{"formula": "Hg2Cd5Zn2Te3Se6", "sg": "C2", "xc": "r2SCAN+rVV10", "volume [Å³/atom]": 28.8}
{"formula": "ordered Ga0.5Al0.5As", "sg": "P6_3mc", "xc": "HSE06 with spin-orbit coupling where it matters, at 300 K", "density-of-states mass of the holes in HSE06 [mₑ]": 0.46}
{"formula": "CrOF3", "sg": "P41", "xc": "r2SCAN+U+rVV10", "formation energy [eV/atom]": -2.27}
{"formula": "Ba3In2Sn2Cl2", "sg": "P6_3/mmc", "xc": "r2SCAN+rVV10", "density [g/cm³]": 5.24, "energy above competing phases [meV/atom]": 26, "cohesive energy [eV/atom]": 3.85, "states at Fermi level [per eV per atom]": 0.05}
{"formula": "In8Ge7O24(CO4)", "sg": "Pm", "case": "(10-1) surface", "xc": "DFT (r2SCAN)", "remark": "may be polar", "surface energy [J/m2]": 0.93}
{"formula": "Be4PoTe3", "sg": "P-43m", "case": "point defect H_i", "xc": "r2SCAN+rVV10, against HSE06's band edges", "defect's deepest level, from the nearer band edge [eV]": 0.68, "defect's donor level, below the conduction-band bottom [eV]": 1.52, "defect's acceptor level, above the valence-band top [eV]": 0.68, "formation energy of interstitial H⁺ at the valence-band top [eV]": 1.54}
{"formula": "lanthanum oxynitrate", "sg": "R32", "xc": "DFT (r2SCAN)", "shear modulus [GPa]": 36, "Young's modulus [GPa]": 94}
{"formula": "CsSc18C9", "sg": "P-31m", "xc": "DFT (r2SCAN)", "remark": "the magnetic order is undecided", "net magnetic moment [μB/atom]": 0.00}
{"formula": "sinhalite (MgAlBO4)", "xc": "hybrid DFT (HSE06)", "calculated least direct gap [eV]": 8.41}
{"formula": "Na2Ti9N12", "sg": "C2/m", "xc": "DFT (PBEsol)", "volume [Å³/atom]": 10.7}
{"formula": "CaLaGaHfO6", "sg": "Pc", "case": "(100) surface plane", "xc": "DFT (r2SCAN)", "surface energy [J/m2]": 1.38}
{"formula": "Ba31ScO31N", "sg": "P4mm", "xc": "r2SCAN0", "calculated band gap [eV]": 3.24}
{"formula": "Ti10Mo6N15", "sg": "Im-3m", "xc": "DFT (r2SCAN)", "shear modulus [GPa]": 179, "Young's modulus [GPa]": 451}
{"formula": "W2Co5Ni", "sg": "Amm2", "xc": "DFT (r2SCAN)", "density [g/cm³]": 13.01, "cohesive energy [eV/atom]": 5.47, "states at Fermi level [per eV per atom]": 0.381}
{"formula": "Ba2PbWO6", "sg": "C2/m", "case": "(10-1) surface plane", "xc": "DFT (r2SCAN)", "surface energy [J/m2]": 0.48}
{"formula": "Ag8Au2Te5Br30", "sg": "P-1", "xc": "DFT (r2SCAN)", "bulk modulus [GPa]": 8}